PBEsol gives the (100) surface of Ir3RhAl4 (I4/mmm) (6.3 Å film) an electronic DOS in a window of about ±0.2 eV centered on the Fermi energy of 0.513 states/eV per atom.
PBEsol predicts that a (101)-oriented tetragonal Ga4 Mn2 Sc1 surface (No. 139) (slab thickness = 7.9 Å) has an electronic DOS in a window of about ±0.2 eV centered on the Fermi energy of 0.712 states/eV per atom, a spin polarisation near the Fermi level of -22.25 % and a highest spin magnetic moment among all atomic sites of 2.874 μ_B.
OFR2 gives a (11-20)-oriented rhombohedral Al2 Ni1 Sr1 surface (No. 166) (slab thickness = 10.4 Å) (remark: doubtful) an electronic DOS in a window of about ±0.2 eV centered on the Fermi energy of 0.733 states/eV per atom.
HSE06 gives a (11-20)-oriented trigonal Al1 Ga2 Ni2 surface (No. 164) (slab thickness = 6.0 Å) an electronic DOS in a window of about ±0.2 eV centered on the Fermi energy of 0.346 states/eV per atom.
HSE06 predicts that tetragonal Sn1 Zr8 (No. 139) has an electronic DOS in a window of about ±0.2 eV centered on the Fermi energy of 0.814 states/eV per atom.
HISS predicts that a (010)-oriented orthorhombic Pd5 V1 surface (No. 65) (slab thickness = 22.8 Å) has an electronic DOS in a window of about ±0.2 eV centered on the Fermi energy of 0.384 states/eV per atom, a spin polarisation near the Fermi level of 41.30 % and a highest spin magnetic moment among all atomic sites of 2.036 μ_B.
optB88-vdW gives a (101)-oriented tetragonal La3 N6 Ta2 surface (No. 139) (slab thickness = 7.9 Å) an electronic DOS in a window of about ±0.2 eV centered on the Fermi energy of 0.178 states/eV per atom.
optPBE-vdW predicts that a (10-10)-oriented rhombohedral Al2 Mo3 W3 surface (No. 155) (slab thickness = 10.1 Å) has an electronic DOS in a window of about ±0.2 eV centered on the Fermi energy of 0.806 states/eV per atom.
LDA gives tetragonal Ba1 Fe1 P2 W1 (No. 119) an electronic DOS in a window of about ±0.2 eV centered on the Fermi energy of 0.795 states/eV per atom, a spin polarisation near the Fermi level of -1.96 % and a highest spin magnetic moment among all atomic sites of 1.710 μ_B.
r2SCAN predicts that the (10-10) surface of YbPdPb (P-62m) (13.5 Å film) (remark: doubtful) has an electronic DOS in a window of about ±0.2 eV centered on the Fermi energy of 3.367 states/eV per atom.
LDA gives a (010)-oriented monoclinic Co1 Te1 Y3 surface (No. 11) (slab thickness = 9.7 Å) an electronic DOS in a window of about ±0.2 eV centered on the Fermi energy of 0.935 states/eV per atom.
HSEsol predicts that a (111)-oriented cubic Nb surface (No. 227) (slab thickness = 15.4 Å) (remark: doubtful) has an electronic DOS in a window of about ±0.2 eV centered on the Fermi energy of 0.615 states/eV per atom.
r2SCAN gives a (110)-oriented tetragonal Al5 Ni1 Pt2 Ru2 surface (No. 123) (slab thickness = 6.4 Å) (remark: doubtful) an electronic DOS in a window of about ±0.2 eV centered on the Fermi energy of 0.392 states/eV per atom.
mBEEF predicts that a (001)-oriented tetragonal Ag8 In1 surface (No. 139) (slab thickness = 8.3 Å) has an electronic DOS in a window of about ±0.2 eV centered on the Fermi energy of 0.344 states/eV per atom.
HSE12s gives Pd4AuZn5 (P4/mmm) an electronic DOS in a window of about ±0.2 eV centered on the Fermi energy of 0.213 states/eV per atom.
HSE06 gives a (11-20)-oriented trigonal N2 Ta1 W1 surface (No. 156) (slab thickness = 6.0 Å) (remark: doubtful: the cells may differ in a second way, such as a distortion that only some of them made, so their differences needn't come from the stated change) an electronic DOS in a window of about ±0.2 eV centered on the Fermi energy of 0.258 states/eV per atom.
HSE06 gives a (100)-oriented tetragonal Al3 Mn1 surface (No. 136) (slab thickness = 9.3 Å) an electronic DOS in a window of about ±0.2 eV centered on the Fermi energy of 0.324 states/eV per atom, a spin polarisation near the Fermi level of 16.45 % and a highest spin magnetic moment among all atomic sites of 4.115 μ_B.
LDA gives a (110)-oriented cubic Co1 Rh1 Ta1 Zn1 surface (No. 216) (slab thickness = 6.4 Å) an electronic DOS in a window of about ±0.2 eV centered on the Fermi energy of 0.684 states/eV per atom and a highest spin magnetic moment among all atomic sites of 0.000 μ_B.
HSE03 predicts that a (100)-oriented orthorhombic Al1 Pd2 Sr1 surface (No. 59) (slab thickness = 8.6 Å) has an electronic DOS in a window of about ±0.2 eV centered on the Fermi energy of 0.341 states/eV per atom.
PBEsol gives a (100)-oriented orthorhombic Al2 Ti1 surface (No. 59) (slab thickness = 7.7 Å) an electronic DOS in a window of about ±0.2 eV centered on the Fermi energy of 0.886 states/eV per atom.
GAM predicts that hexagonal N1 Sc1 Sn1 Ti1 (No. 186) has an electronic DOS in a window of about ±0.2 eV centered on the Fermi energy of 0.486 states/eV per atom.
PBEsol predicts that the (001) surface of Ba4AgGe (C2/c) (9.2 Å film) has an electronic DOS in a window of about ±0.2 eV centered on the Fermi energy of 1.017 states/eV per atom.
LDA gives rhombohedral Ag3 Ge1 Mg4 (No. 166) an electronic DOS in a window of about ±0.2 eV centered on the Fermi energy of 0.293 states/eV per atom.
r2SCAN predicts that a (0001)-oriented C40 TaGe2 surface (slab thickness = 11.2 Å) has an electronic DOS in a window of about ±0.2 eV centered on the Fermi energy of 0.506 states/eV per atom.
vdW-DF-cx predicts that FeB-type TiSi (No. 62) has an electronic DOS in a window of about ±0.2 eV centered on the Fermi energy of 0.305 states/eV per atom.
MS0 gives the (110) surface of Hf2InB2 (Cmmm) (12.1 Å film) an electronic DOS in a window of about ±0.2 eV centered on the Fermi energy of 0.366 states/eV per atom.
LDA gives a (110)-oriented cubic Mg1 Ni2 Zr1 surface (No. 225) (slab thickness = 8.7 Å) an electronic DOS in a window of about ±0.2 eV centered on the Fermi energy of 0.718 states/eV per atom.
optB88-vdW predicts that a (100)-oriented tetragonal Ga2 Rh2 Sr1 surface (No. 129) (slab thickness = 6.5 Å) has an electronic DOS in a window of about ±0.2 eV centered on the Fermi energy of 0.462 states/eV per atom.
r2SCAN predicts that the (110) surface of Co3Zn (P4/mmm) (5.3 Å film) has an electronic DOS in a window of about ±0.2 eV centered on the Fermi energy of 0.697 states/eV per atom and a highest spin magnetic moment among all atomic sites of 2.002 μ_B.
r2SCAN+SOC predicts that a (010)-oriented monoclinic Au6 Mg2 Pd1 surface (No. 12) (slab thickness = 7.9 Å) (remark: doubtful) has an electronic DOS in a window of about ±0.2 eV centered on the Fermi energy of 0.335 states/eV per atom.
r2SCAN gives a (100) film of Ti7Nb3 (about 13 Å thick (on the ordered crystal's own axes), with Zr for the outermost Ti) an electronic DOS in a window of about ±0.2 eV centered on the Fermi energy of 1.436 states/eV per atom.
optB88-vdW predicts that the (010) surface of Ca3Ir2Ge4 (C2/m) (8.6 Å film) has an electronic DOS in a window of about ±0.2 eV centered on the Fermi energy of 0.439 states/eV per atom.